Relaxed structures from a DFT study of these cases:
- an N vacancy with added 2 H near the interface of Si3N4 on the polar faces of GaN
- an N vacancy near the interface of Si3N4 on the polar faces of GaN

They can include metastable forms and reference structures, such as a clean host or a free molecule. Learned potentials proposed many of the starting structures, and made any amorphous part.

A periodic cell (Ga75H23N145Si50, charge +1), relaxed in r2SCAN:
293
Lattice="11.4786 0 0 -0.4415 11.4701 0 -0.2932 -0.2245 23.9293" pbc="T T T"
Ga 7.211 8.664 0.16
N 10.208 1.233 0.44
N 0.072 6.645 0.55
N 9.206 4.41 0.704
N 5.361 8.089 0.659
N 1.741 0.44 0.845
N 7.024 1.965 0.813
N 0.803 3.591 0.85
N 6.169 4.985 0.787
N 8.419 7.294 0.846
N 10.628 9.642 0.798
N 7.528 10.488 0.834
N 4.339 11.091 0.796
N 3.868 2.719 0.857
N 3.15 5.809 0.9
N 2.278 8.863 0.867
Ga 8.767 2.501 1.271
Ga 6.568 0.254 1.446
Ga 0.46 1.692 1.361
Ga 5.723 3.175 1.429
Ga 10.979 4.884 1.436
Ga 4.851 6.324 1.45
Ga 1.843 7.041 1.372
Ga 10.208 7.862 1.394
Ga 0.94 10.188 1.415
Ga 9.333 10.977 1.365
Ga 3.42 0.907 1.487
Ga 2.639 4.115 1.479
Ga 7.867 5.563 1.51
Ga 4.068 9.314 1.52
H 7.197 8.664 2.369
N 0.41 1.756 3.337
N 8.834 2.51 3.279
N 10.192 7.861 3.322
N 9.312 10.966 3.304
N 6.576 0.203 3.39
N 3.527 0.946 3.431
N 5.687 3.285 3.388
N 2.619 4.022 3.417
N 11 4.842 3.352
N 7.908 5.553 3.411
N 4.893 6.406 3.433
N 1.744 7.096 3.357
N 7.178 8.666 3.377
N 4.028 9.329 3.45
N 0.889 10.131 3.376
Ga 1.727 0.461 4.007
Ga 10.148 1.266 4.008
Ga 7.042 2.008 3.964
Ga 3.936 2.742 4.044
Ga 0.846 3.525 4.004
Ga 9.245 4.27 4.003
Ga 6.124 5.062 4.047
Ga 3.088 5.833 3.984
Ga 0.009 6.602 4.035
Ga 8.446 7.331 3.995
Ga 2.2 8.86 4.021
Ga 10.602 9.658 3.995
Ga 7.541 10.483 3.976
Ga 4.395 11.137 4.069
Ga 5.462 8.152 4.213
N 7.004 1.993 5.934
N 9.208 4.277 5.946
N 2.975 5.756 5.945
N 8.393 7.342 5.925
N 10.534 9.657 5.94
N 7.495 10.457 5.918
N 1.699 0.463 5.976
N 10.107 1.236 5.963
N 3.912 2.732 5.993
N 0.799 3.502 5.957
N 6.088 5.077 5.993
N -0.057 6.579 5.973
N 2.081 8.879 5.966
N 4.354 11.104 6.018
Ga 6.935 8.614 6.349
Ga 6.577 0.197 6.599
Ga 3.456 0.959 6.641
Ga 0.382 1.733 6.642
Ga 8.766 2.494 6.596
Ga 5.679 3.244 6.613
Ga 2.552 3.985 6.615
Ga 10.976 4.789 6.602
Ga 7.886 5.579 6.566
Ga 1.706 7.077 6.61
H 4.36 7.827 6.599
Ga 10.114 7.886 6.606
Ga 0.787 10.167 6.637
Ga 9.225 10.92 6.613
Ga 4.673 6.182 6.71
Ga 3.758 9.401 6.713
N 6.931 8.612 8.384
N 8.75 2.499 8.545
N 7.868 5.566 8.5
N 6.534 0.196 8.556
N 3.436 0.972 8.591
N 0.377 1.725 8.611
N 5.66 3.232 8.558
N 2.561 4.013 8.573
N 10.985 4.791 8.551
N 4.769 6.251 8.619
N 1.706 7.091 8.551
N 10.091 7.91 8.551
N 3.859 9.382 8.617
N 0.802 10.153 8.605
N 9.196 10.906 8.569
Ga 9.196 4.306 9.134
Ga -0.076 6.604 9.148
Ga 8.292 7.374 9.077
Ga 5.214 8.078 9.135
Ga 7.413 10.368 9.141
Ga 10.07 1.224 9.205
Ga 6.99 1.973 9.199
Ga 3.887 2.755 9.237
Ga 6.136 5.001 9.189
Ga 2.975 5.789 9.243
Ga 4.312 11.164 9.208
Ga 1.696 0.446 9.304
Ga 0.815 3.51 9.261
Ga 2.098 8.858 9.264
Ga 10.526 9.682 9.291
N 8.316 7.391 11.006
N 10.046 1.246 11.143
N 9.183 4.346 11.057
N 6.131 4.983 11.13
N -0.08 6.64 11.067
N 5.226 8.05 11.074
N 7.406 10.387 11.127
N 4.26 11.104 11.134
N 6.979 1.961 11.166
N 3.881 2.764 11.191
N 2.979 5.804 11.175
N 2.121 8.835 11.208
N 1.703 0.434 11.287
N 0.808 3.53 11.255
N 10.535 9.747 11.32
Ga 6.467 0.153 11.718
Ga 8.758 2.571 11.706
Ga 10.942 4.873 11.665
Ga 7.86 5.636 11.713
Ga 4.781 6.253 11.71
Ga 10.063 7.903 11.726
Ga 6.977 8.59 11.703
Ga 5.656 3.218 11.794
Ga 1.649 7.053 11.841
Ga 3.914 9.286 11.756
Ga 3.476 0.972 11.885
Ga 0.329 1.714 11.87
Ga 2.581 4.052 11.947
Ga 9.101 10.999 11.854
Ga 0.904 10.111 12.029
H 0.183 1.529 13.408
N 6.083 -0.01 13.55
H 3.771 1.138 13.468
N 8.926 2.959 13.558
N 10.772 5.21 13.598
N 8.063 5.787 13.631
N 4.99 6.105 13.608
N 9.973 7.831 13.629
N 6.961 8.289 13.596
N 4.036 8.684 13.75
N 2.922 4.283 13.819
N 1.377 7.133 13.76
N 9.002 -0.001 13.934
N 5.554 3.14 13.878
H -0.036 4.547 14.018
N 1.544 9.824 13.974
H 6.524 3.389 14.107
Si 9.127 4.582 14.086
H 4.244 9.623 14.127
Si 8.379 7.428 14.15
Si 5.472 7.613 14.197
Si -0.245 6.848 14.275
Si 4.531 4.655 14.365
H 0.418 2.672 14.471
Si 2.361 8.345 14.491
H 9.301 10.969 14.476
Si 5.566 1.326 14.568
Si 6.939 11.178 14.621
Si 8.808 1.72 14.716
N 0.522 3.408 15.175
N 7.227 1.376 15.28
Si 2.145 3.916 15.287
Si 0.869 10.607 15.265
N 1.493 0.814 15.518
N 10.644 10.651 15.694
N 9.173 4.34 15.756
N 4.627 0.461 15.908
N 10.064 1.845 15.925
N 3.337 2.747 15.867
N 5.669 7.651 15.91
N 8.446 7.863 15.863
N 6.567 10.178 15.932
N -0.417 6.803 16.032
N 4.683 4.841 16.098
Si 10.58 3.471 16.188
N 2.781 8.05 16.183
Si -0.131 0.815 16.289
Si 2.994 1.183 16.291
H 9.012 5.137 16.357
N 1.921 5.266 16.423
Si 7.013 8.591 16.437
Si 9.777 7.597 16.912
Si 4.353 7.933 16.906
N 1.266 10.039 16.911
Si 5.245 10.869 16.913
Si 4.514 3.349 16.99
H 6.394 2.063 17.063
Si 3.424 5.401 17.212
Si 0.466 5.769 17.172
Si -0.385 10.209 17.312
N 4.231 9.582 17.542
N 11.037 4.228 17.63
Si 2.492 9.178 17.608
N 5.673 2.366 17.726
H 6.781 6.044 17.826
N 2.574 1.357 17.944
N -0.17 0.327 18.017
N 10.278 8.928 17.961
N 9.366 6.467 18.126
N 4.047 6.704 18.112
N 6.832 0.126 18.171
N 3.479 4.012 18.215
N 7.068 8.769 18.153
H 2.027 0.617 18.356
H 8.739 2.148 18.643
N 0.561 6.769 18.617
Si 7.891 5.987 18.789
Si 2.648 2.741 18.945
Si 7.356 10.37 18.865
Si 5.894 1.277 19.147
N 9.621 2.22 19.147
Si 10.038 3.903 19.066
N 8.327 4.431 19.34
N 2.093 8.863 19.348
Si 10.346 0.702 19.43
Si 10.526 6.544 19.416
N 8.953 10.689 19.527
Si 6.466 8.137 19.707
Si 10.082 9.32 19.651
Si 4.253 6.274 19.828
Si 1.585 7.281 19.946
N 4.947 -0.064 19.955
N 1.268 3.041 19.972
N 3.78 2.316 20.145
N 10.89 4.998 20.102
N 5.412 4.902 20.179
N 7.444 6.855 20.247
N 2.541 5.87 20.278
N 4.867 7.935 20.282
N 6.622 9.767 20.301
N 6.378 2.465 20.38
Si 7.099 4.027 20.444
N 9.821 7.819 20.377
N 2.123 0.326 20.523
Si 1.098 4.667 20.617
N -0.054 9.897 20.61
Si 1.69 10.072 20.593
Si 3.754 0.753 20.805
Si 4.876 3.373 20.771
Si 4.717 9.736 20.791
N 10.979 0.942 21.149
Si 1.12 1.613 21.066
H -0.406 10.724 21.114
Si 8.61 7.328 21.475
H 0.141 8.252 21.527
N 0.67 7.381 21.558
N 3.1 9.871 21.697
Si 7.158 10.159 21.888
N 8.347 0.298 22.15
N 7.369 4.282 22.184
N 0.764 4.848 22.33
H 7.542 0.903 22.363
N 4.524 3.637 22.437
N 9.513 6.041 22.391
N 7.928 8.662 22.407
N 5.483 10.158 22.389
N 4.065 0.94 22.483
Si 9.822 1.268 22.52
N 1.679 2.315 22.547
N 10.132 3.041 22.534
H 5.532 6.105 22.568
Si -0.162 6.257 22.666
Si 8.969 4.371 22.857
Si 5.801 4.709 22.969
Si 4.013 10.831 22.976
Si 3.432 2.409 23.067
Si 0.397 3.37 23.062
H 4.647 7.764 23.659
H 10.327 9.427 23.707
H 2.039 8.653 23.773
H 8.465 6.743 23.86
H 7.335 10.804 23.896

A periodic cell (Ga75H23N145Si50, net moment 1 μB), relaxed in r2SCAN:
293
Lattice="11.4786 0 0 -0.4415 11.4701 0 -0.2932 -0.2245 23.9293" pbc="T T T"
N 10.173 1.236 0.439
N 0.044 6.628 0.544
N 9.19 4.402 0.686
N 1.697 0.43 0.843
N 6.998 1.972 0.798
N 3.846 2.71 0.842
N 0.765 3.565 0.836
N 6.144 4.975 0.756
N 3.052 5.771 0.844
N 10.559 9.637 0.783
N 4.312 11.083 0.793
N 8.335 7.336 0.892
N 5.276 8.075 0.864
N 2.19 8.857 0.85
N 7.441 10.448 0.979
Ga 8.744 2.501 1.252
Ga 10.153 7.841 1.345
Ga 9.26 10.984 1.314
Ga 0.415 1.678 1.358
Ga 5.696 3.173 1.413
Ga 10.956 4.875 1.42
Ga 4.754 6.248 1.368
Ga 1.792 7.028 1.368
Ga 7.044 8.636 1.436
Ga 0.86 10.181 1.398
Ga 6.532 0.285 1.457
Ga 3.381 0.898 1.463
Ga 2.586 4.081 1.46
Ga 7.853 5.56 1.462
Ga 3.942 9.33 1.512
N 0.365 1.74 3.335
N 8.799 2.512 3.272
N 10.969 4.836 3.341
N 4.809 6.283 3.335
N 10.127 7.853 3.305
N 7.076 8.642 3.334
N 9.25 10.95 3.286
N 6.538 0.201 3.403
N 3.486 0.934 3.413
N 5.656 3.258 3.374
N 2.57 3.99 3.399
N 7.873 5.561 3.383
N 1.703 7.091 3.355
N 0.844 10.119 3.37
N 3.962 9.328 3.453
Ga 5.338 8.032 3.925
Ga 1.689 0.45 3.997
Ga 10.099 1.248 3.992
Ga 7.016 2 3.966
Ga 3.902 2.728 4.031
Ga 0.8 3.508 3.997
Ga 9.208 4.278 3.986
Ga 6.099 5.03 4.018
Ga 3.018 5.794 3.974
Ga -0.045 6.605 4.019
Ga 8.365 7.358 4.001
Ga 2.147 8.854 4.048
Ga 10.55 9.652 3.975
Ga 7.481 10.437 3.967
Ga 4.359 11.145 4.073
H 5.894 8.001 5.465
N 6.995 2.002 5.936
N 9.189 4.298 5.937
N 2.928 5.74 5.932
N 10.526 9.662 5.935
N 7.489 10.483 5.92
N 1.679 0.467 5.97
N 10.088 1.248 5.955
N 3.889 2.744 5.983
N 0.771 3.501 5.952
N 6.081 5.06 5.966
N -0.078 6.592 5.965
N 8.347 7.38 5.95
N 2.113 8.895 5.991
N 4.334 11.166 6.011
H 4.403 7.834 6.465
Ga 6.556 0.213 6.601
Ga 3.434 0.972 6.634
Ga 0.364 1.734 6.633
Ga 8.751 2.509 6.588
Ga 5.66 3.248 6.6
Ga 2.527 3.985 6.608
Ga 10.961 4.799 6.591
Ga 7.861 5.593 6.561
Ga 4.658 6.203 6.624
Ga 1.699 7.093 6.598
Ga 10.1 7.893 6.602
Ga 7.018 8.724 6.556
Ga 0.796 10.163 6.632
Ga 9.23 10.94 6.607
Ga 3.869 9.408 6.716
N 8.748 2.504 8.541
N 10.98 4.795 8.545
N 7.867 5.573 8.499
N 1.707 7.095 8.543
N 6.981 8.627 8.509
N 6.535 0.2 8.565
N 3.432 0.976 8.59
N 0.376 1.73 8.607
N 5.654 3.24 8.55
N 2.558 4.017 8.568
N 4.771 6.271 8.566
N 10.099 7.912 8.553
N 3.853 9.387 8.641
N 0.797 10.158 8.605
N 9.199 10.916 8.57
Ga 9.193 4.309 9.128
Ga -0.067 6.605 9.142
Ga 8.323 7.359 9.12
Ga 5.211 8.086 9.134
Ga 10.072 1.232 9.202
Ga 6.984 1.984 9.193
Ga 3.884 2.758 9.229
Ga 6.123 5.017 9.169
Ga 2.988 5.798 9.217
Ga 7.428 10.403 9.191
Ga 4.308 11.167 9.212
Ga 1.694 0.448 9.3
Ga 0.815 3.515 9.253
Ga 2.099 8.864 9.255
Ga 10.527 9.688 9.291
N 8.335 7.379 11.037
N 10.052 1.245 11.141
N 9.188 4.344 11.054
N 6.135 4.985 11.117
N -0.069 6.637 11.062
N 5.236 8.046 11.077
N 4.267 11.107 11.141
N 6.985 1.963 11.162
N 3.887 2.761 11.184
N 0.816 3.529 11.25
N 2.992 5.803 11.158
N 2.127 8.833 11.205
N 7.418 10.396 11.159
N 1.709 0.432 11.284
N 10.542 9.747 11.326
Ga 6.471 0.159 11.728
Ga 8.764 2.569 11.702
Ga 10.949 4.871 11.658
Ga 7.863 5.626 11.722
Ga 4.788 6.253 11.71
Ga 10.082 7.9 11.736
Ga 6.988 8.587 11.705
Ga 5.661 3.219 11.784
Ga 1.663 7.05 11.831
Ga 3.922 9.284 11.752
Ga 3.48 0.972 11.886
Ga 0.337 1.714 11.864
Ga 2.593 4.053 11.935
Ga 9.115 11.002 11.874
Ga 0.916 10.107 12.028
H 0.189 1.522 13.401
H 3.767 1.132 13.467
N 6.1 -0.012 13.557
N 8.939 2.949 13.555
N 10.787 5.198 13.59
N 8.077 5.774 13.638
N 5.007 6.098 13.606
N 9.993 7.818 13.633
N 6.979 8.279 13.595
N 4.054 8.676 13.748
N 2.949 4.268 13.806
N 1.397 7.119 13.751
N 9.022 -0.011 13.938
N 5.577 3.13 13.871
H -0.02 4.532 14.006
N 1.563 9.809 13.969
H 6.549 3.378 14.093
Si 9.144 4.571 14.087
H 4.259 9.614 14.128
Si 8.397 7.417 14.152
Si 5.491 7.606 14.198
Si -0.223 6.833 14.271
Si 4.555 4.644 14.361
H 0.444 2.654 14.454
Si 2.381 8.329 14.488
H 9.321 10.962 14.485
Si 5.59 1.32 14.58
Si 6.957 11.168 14.626
Si 8.83 1.71 14.715
N 0.548 3.394 15.154
N 7.252 1.367 15.285
Si 2.173 3.896 15.272
Si 0.892 10.591 15.261
N 1.517 0.799 15.51
N 10.667 10.636 15.684
N 9.2 4.323 15.754
N 4.652 0.445 15.91
N 10.093 1.829 15.913
N 3.365 2.727 15.854
N 5.691 7.639 15.909
N 8.467 7.852 15.86
N 6.588 10.164 15.932
N -0.389 6.782 16.019
N 4.71 4.821 16.092
Si 10.611 3.453 16.175
N 2.802 8.033 16.177
Si -0.107 0.797 16.286
Si 3.018 1.165 16.285
H 9.043 5.112 16.367
N 1.954 5.245 16.402
Si 7.037 8.577 16.446
Si 9.804 7.577 16.901
Si 4.374 7.916 16.906
N 1.288 10.021 16.903
Si 5.269 10.852 16.923
Si 4.539 3.329 16.984
H 6.423 2.047 17.066
Si 3.449 5.381 17.207
Si 0.502 5.743 17.155
Si -0.365 10.19 17.305
N 4.248 9.565 17.537
N 11.074 4.199 17.616
Si 2.51 9.158 17.608
N 5.696 2.347 17.723
H 6.812 6.034 17.839
N 2.593 1.338 17.933
N 10.303 8.906 17.945
N -0.145 0.308 18.009
N 9.399 6.424 18.09
N 4.066 6.685 18.106
N 6.856 0.107 18.176
N 3.498 3.989 18.203
N 7.087 8.754 18.157
H 2.048 0.597 18.347
N 0.609 6.737 18.591
H 8.746 2.126 18.652
Si 7.929 5.978 18.796
Si 2.673 2.717 18.941
Si 7.374 10.347 18.884
N 9.644 2.193 19.127
Si 10.064 3.874 19.054
Si 5.916 1.261 19.154
N 8.357 4.412 19.333
N 2.111 8.839 19.343
Si 10.364 0.674 19.425
Si 10.571 6.499 19.373
N 8.981 10.659 19.508
Si 10.114 9.285 19.649
Si 6.505 8.111 19.723
Si 4.28 6.263 19.828
Si 1.609 7.256 19.946
N 4.98 -0.079 19.957
N 1.299 3.014 19.968
N 3.814 2.287 20.127
N 10.931 4.965 20.077
N 5.433 4.887 20.169
N 7.503 6.848 20.25
N 2.569 5.847 20.275
N 9.907 7.757 20.319
N 4.898 7.909 20.278
N 6.641 9.741 20.32
N 6.404 2.459 20.371
Si 7.121 4.022 20.435
N 2.146 0.306 20.517
Si 1.127 4.641 20.614
N -0.026 9.878 20.604
Si 1.721 10.051 20.592
Si 3.78 0.727 20.803
Si 4.899 3.354 20.757
Si 4.784 9.724 20.809
N 10.993 0.925 21.139
Si 1.134 1.586 21.059
H -0.385 10.693 21.119
Si 8.702 7.361 21.468
H 0.17 8.223 21.526
N 0.712 7.359 21.566
N 3.141 9.863 21.686
Si 7.267 10.079 21.915
N 8.368 0.275 22.143
N 7.374 4.288 22.171
N 0.779 4.82 22.322
N 8.217 8.737 22.316
N 4.524 3.624 22.416
N 9.555 6.017 22.363
N 5.535 10.134 22.408
H 7.563 0.822 22.472
N 4.083 0.926 22.481
Si 9.808 1.253 22.501
N 1.681 2.291 22.542
N 10.127 3.027 22.518
H 5.505 6.107 22.559
Si -0.154 6.23 22.652
Si 8.978 4.387 22.837
Si 5.8 4.709 22.937
Si 0.386 3.345 23.044
Si 4.057 10.814 22.968
Si 3.435 2.395 23.05
H 10.204 9.399 23.69
H 8.025 7.207 23.805
H 4.972 7.914 23.773
H 1.964 8.638 23.758
H 6.984 10.242 23.916

A periodic cell (Ga75H23N145Si50, net moment 1 μB), relaxed in r2SCAN:
293
Lattice="11.4786 0 0 -0.4415 11.4701 0 -0.2932 -0.2245 23.9293" pbc="T T T"
H 7.247 10.215 0.045
N 10.149 1.224 0.449
N 0.019 6.628 0.547
N 9.178 4.402 0.687
N 1.673 0.432 0.83
N 6.992 1.953 0.791
N 3.834 2.716 0.831
N 0.754 3.562 0.836
N 6.133 4.97 0.754
N 3.037 5.773 0.84
N 2.14 8.855 0.8
N 10.521 9.632 0.785
N 4.295 11.1 0.766
N 8.283 7.362 0.95
N 5.251 8.074 0.888
N 7.402 10.372 1.031
Ga 8.733 2.495 1.252
Ga 9.214 10.963 1.327
Ga 6.526 0.26 1.44
Ga 3.36 0.905 1.443
Ga 0.392 1.676 1.359
Ga 5.689 3.16 1.4
Ga 10.945 4.873 1.42
Ga 4.739 6.245 1.376
Ga 1.774 7.03 1.357
Ga 10.12 7.838 1.356
Ga 3.889 9.344 1.443
Ga 0.825 10.184 1.377
Ga 2.575 4.084 1.458
Ga 7.841 5.558 1.461
Ga 6.964 8.595 1.618
N 0.344 1.74 3.335
N 8.793 2.502 3.27
N 10.966 4.834 3.34
N 4.802 6.273 3.342
N 1.69 7.094 3.344
N 10.093 7.846 3.318
N 3.865 9.394 3.347
N 9.197 10.927 3.309
N 6.529 0.185 3.397
N 3.458 0.961 3.39
N 5.654 3.243 3.358
N 2.561 4.001 3.399
N 7.877 5.545 3.382
N 0.794 10.13 3.354
N 6.94 8.583 3.535
Ga 1.673 0.455 3.983
Ga 10.082 1.23 3.993
Ga 7.013 1.984 3.958
Ga 3.897 2.741 4.02
Ga 0.798 3.507 3.996
Ga 9.213 4.263 3.985
Ga 6.107 5.01 4.008
Ga 3.018 5.802 3.976
Ga -0.052 6.604 4.016
Ga 8.342 7.326 4.041
Ga 5.113 8.056 4.04
Ga 2.108 8.874 4.003
Ga 10.519 9.646 3.98
Ga 7.433 10.409 4.029
Ga 4.329 11.172 4.032
H 4.934 8.798 5.609
N 7.035 1.96 5.929
N 9.243 4.271 5.937
N 6.174 4.943 5.944
N 3.044 5.81 5.942
N 10.539 9.653 5.943
N 1.686 0.473 5.959
N 10.102 1.224 5.958
N 3.905 2.779 5.972
N 0.82 3.514 5.953
N -0.02 6.585 5.963
N 8.418 7.331 5.974
N 2.134 8.904 5.961
N 7.467 10.4 5.98
N 4.328 11.282 5.98
H 5.883 7.522 6.477
Ga 6.57 0.199 6.606
Ga 3.426 1.027 6.625
Ga 0.381 1.742 6.626
Ga 8.777 2.493 6.589
Ga 5.695 3.198 6.592
Ga 2.579 4.037 6.605
Ga 11.001 4.796 6.593
Ga 7.911 5.545 6.566
Ga 4.847 6.201 6.567
Ga 1.755 7.103 6.592
Ga 10.158 7.875 6.611
Ga 3.851 9.53 6.591
Ga 0.807 10.172 6.623
Ga 9.232 10.919 6.621
Ga 7.118 8.621 6.677
N 8.777 2.499 8.544
N 5.684 3.231 8.546
N 11.012 4.796 8.547
N 7.901 5.568 8.506
N 4.804 6.275 8.535
N 1.744 7.094 8.534
N 3.926 9.357 8.512
N 6.57 0.194 8.569
N 3.459 0.974 8.581
N 0.406 1.734 8.601
N 2.592 4.022 8.563
N 10.144 7.907 8.562
N 7.062 8.645 8.605
N 0.84 10.155 8.595
N 9.241 10.917 8.582
Ga 9.225 4.302 9.133
Ga -0.023 6.602 9.145
Ga 5.272 8.074 9.118
Ga 10.107 1.235 9.205
Ga 7.012 1.981 9.196
Ga 3.914 2.756 9.224
Ga 0.85 3.519 9.248
Ga 6.15 5.013 9.158
Ga 3.035 5.803 9.199
Ga 8.381 7.343 9.152
Ga 2.159 8.862 9.215
Ga 7.476 10.42 9.225
Ga 4.341 11.15 9.175
Ga 1.723 0.45 9.29
Ga 10.57 9.684 9.296
N 10.082 1.245 11.146
N 9.217 4.341 11.058
N 6.161 4.985 11.11
N 3.023 5.803 11.145
N -0.037 6.636 11.064
N 8.373 7.371 11.06
N 5.263 8.047 11.062
N 4.295 11.093 11.109
N 7.01 1.963 11.164
N 3.913 2.76 11.178
N 0.845 3.53 11.245
N 2.168 8.836 11.174
N 7.452 10.404 11.185
N 1.735 0.432 11.27
N 10.576 9.746 11.328
Ga 6.492 0.159 11.725
Ga 8.792 2.566 11.706
Ga 10.978 4.87 11.661
Ga 7.889 5.619 11.727
Ga 4.816 6.254 11.702
Ga 10.117 7.9 11.745
Ga 7.017 8.586 11.7
Ga 3.954 9.28 11.748
Ga 5.685 3.22 11.781
Ga 1.696 7.053 11.819
Ga 3.507 0.966 11.865
Ga 0.37 1.715 11.861
Ga 2.619 4.056 11.927
Ga 9.15 11.005 11.889
Ga 0.951 10.106 12.012
H 3.78 1.118 13.446
H 0.227 1.52 13.397
N 6.11 -0.008 13.553
N 8.96 2.95 13.558
N 10.807 5.2 13.593
N 8.094 5.773 13.643
N 5.026 6.1 13.6
N 10.012 7.82 13.64
N 6.995 8.279 13.592
N 1.416 7.126 13.741
N 4.073 8.679 13.741
N 2.961 4.276 13.801
N 9.038 -0.008 13.944
N 5.59 3.133 13.869
H -0.002 4.534 14.011
N 1.581 9.814 13.961
H 6.561 3.382 14.095
Si 9.164 4.571 14.09
H 4.279 9.617 14.121
Si 8.413 7.418 14.153
Si 5.509 7.607 14.195
Si -0.204 6.836 14.272
Si 4.567 4.648 14.357
H 0.456 2.653 14.456
Si 2.398 8.335 14.482
H 9.334 10.964 14.498
Si 5.605 1.325 14.579
Si 6.969 11.17 14.623
Si 8.845 1.712 14.718
N 0.561 3.394 15.156
N 7.264 1.37 15.282
Si 2.183 3.902 15.268
Si 0.903 10.591 15.254
N 1.527 0.798 15.506
N 10.678 10.636 15.681
N 3.375 2.732 15.847
N 9.214 4.322 15.756
N 4.662 0.451 15.906
N 10.106 1.83 15.916
N 5.703 7.643 15.907
N 8.478 7.856 15.86
N 6.597 10.167 15.929
N -0.377 6.785 16.021
N 4.716 4.828 16.088
Si 10.625 3.453 16.179
N 2.815 8.037 16.169
Si -0.095 0.797 16.286
Si 3.026 1.17 16.28
H 9.055 5.112 16.369
N 1.959 5.252 16.398
Si 7.047 8.582 16.445
Si 9.813 7.58 16.902
Si 4.385 7.921 16.902
N 1.297 10.02 16.897
Si 5.278 10.857 16.921
Si 4.544 3.336 16.981
H 6.429 2.056 17.063
Si 3.454 5.39 17.202
Si 0.508 5.746 17.159
Si -0.355 10.19 17.303
N 4.256 9.57 17.534
N 11.083 4.203 17.619
Si 2.519 9.159 17.605
N 5.701 2.355 17.718
H 6.816 6.04 17.837
N 2.593 1.348 17.926
N 10.31 8.909 17.946
N -0.138 0.307 18.008
N 9.402 6.429 18.092
N 4.07 6.692 18.103
N 6.861 0.113 18.174
N 3.5 3.997 18.196
N 7.092 8.76 18.157
H 2.048 0.608 18.339
H 8.751 2.13 18.645
N 0.609 6.74 18.596
Si 7.93 5.984 18.796
Si 2.671 2.728 18.933
Si 7.377 10.353 18.884
Si 5.919 1.267 19.149
N 9.648 2.197 19.12
Si 10.066 3.879 19.054
N 8.358 4.417 19.333
N 2.111 8.843 19.338
Si 10.367 0.677 19.422
Si 10.569 6.506 19.379
N 8.983 10.665 19.508
Si 10.114 9.289 19.649
Si 6.506 8.118 19.723
Si 4.281 6.27 19.827
N 4.979 -0.071 19.947
Si 1.609 7.262 19.948
N 1.298 3.023 19.964
N 3.813 2.296 20.116
N 10.928 4.97 20.081
N 5.433 4.895 20.165
N 2.57 5.854 20.277
N 7.5 6.852 20.25
N 9.899 7.765 20.325
N 4.898 7.917 20.275
N 6.643 9.748 20.321
N 6.402 2.465 20.367
Si 7.119 4.028 20.434
N 2.142 0.315 20.504
Si 1.125 4.647 20.617
N -0.024 9.882 20.603
Si 1.72 10.06 20.583
Si 3.776 0.737 20.788
Si 4.898 3.362 20.751
Si 4.782 9.731 20.803
N 10.989 0.93 21.138
Si 1.129 1.593 21.054
H -0.384 10.695 21.12
Si 8.692 7.365 21.478
H 0.166 8.227 21.527
N 0.705 7.362 21.568
N 3.139 9.874 21.674
Si 7.257 10.091 21.923
N 8.362 0.278 22.152
N 7.366 4.292 22.171
N 0.77 4.824 22.325
N 8.198 8.738 22.33
N 4.516 3.635 22.408
N 9.543 6.02 22.367
N 5.529 10.144 22.405
H 7.565 0.814 22.518
N 4.078 0.941 22.463
Si 9.801 1.251 22.504
N 1.674 2.298 22.536
N 10.118 3.026 22.523
H 5.503 6.115 22.562
Si -0.167 6.232 22.654
Si 8.967 4.389 22.84
Si 5.792 4.715 22.936
Si 3.427 2.406 23.04
Si 0.377 3.346 23.044
Si 4.051 10.832 22.951
H 1.883 8.619 23.707
H 10.148 9.391 23.694
H 5.037 7.913 23.801
H 7.921 7.318 23.871
